DFT results

formula & space group & system & theory & remark & result \\
\hline
gas-phase reaction W(CO)5(NCMe) → W(CO)5 + MeCN & - & NCMe: acetonitrile & a collision-limit estimate on ωB97M(2)//PBE0-D3(BJ) & not checked against measurements & upper bound on log10(k∞/s⁻¹) at 200 °C 1.1; upper bound on log10(k∞/s⁻¹) at 300 °C 4.0; upper bound on log10(k∞/s⁻¹) at 400 °C 6.1 \\
the 180° domain wall on (11-20) in wurtzite CuBr & - & the armchair inversion boundary, at -3% biaxial strain across the polar axis & LDA on r2SCAN+rVV10 geometries & not checked against measurements; the functionals may have ended in unlike forms of the wall; a lower form on the path isn't counted & areal energy density of the domain wall -16.4 mJ/m² \\
isolated Cd atom on substrate-free single-layer h-BN with a 21.8° misorientation tilt boundary of pentagons and heptagons having homonuclear N-N bonds & - & as-landed position, atom supplied from below & r2SCAN+rVV10 & this method missed its lab check & out-of-plane position relative to the sheet centre plane -3.24 angstrom \\
orthorhombic IrSi & #62 & phosphorus trapped by the silicon vacancy, P adjacent to 6 Ir and 2 Si & r2SCAN & - & net Bader charge of phosphorus 0.11 e; V_Bader(P) 12.2 Å³ \\